First-principles data

* Tl-Mg compound Tl3Mg [P63/mmc], uniaxial ε_[11-20] = +3%, ε_⊥ = 0: PET-OMAD-S (machine-learned potential) energy relative to the unstrained cell 3.046 meV/atom, uniaxial stress, positive in tension 1.161 GPa
* Bi4AsO4I [C2/m], -1.5% uniaxial strain along [001]: r²SCAN longest distance from Bi to its first shell of neighbours 2.449 Å, mean transverse strain 0.331 %
* NbSe2, sheet: PBE+rVV10L work function 4.9 eV
* SnSi5Ge6 [C2], +2% isotropic strain within the (010) plane: PBEsol lattice constant a 12.83 Å, lattice constant b 5.535 Å, lattice constant c 8.131 Å, density 4.213 g/cm³, mean distance to the nearest neighbour 2.432 Å, shortest distance from Si to its first shell of neighbours 2.410 Å